At the HSE06 level, a hydrogen atom occupying a nitrogen lattice site in orthorhombic silicon carbodiimide nitride (Si2CN4) [#41] (at the 8b Wyckoff position with 1 C nearest neighbours, average distance 1.21 Å) shows a nearest-neighbor H-C distance (charge state +2) of 1.10 Å, a H displacement from the ideal lattice site, charge state +2 of 1.42 Å, a nearest-neighbor H-Si distance (charge state 0) of 1.46 Å, a H displacement from the ideal lattice site, charge state 0 of 0.31 Å, a nearest-neighbor H-C distance (charge state -2) of 1.10 Å and a H displacement from the ideal lattice site, charge state -2 of 1.63 Å.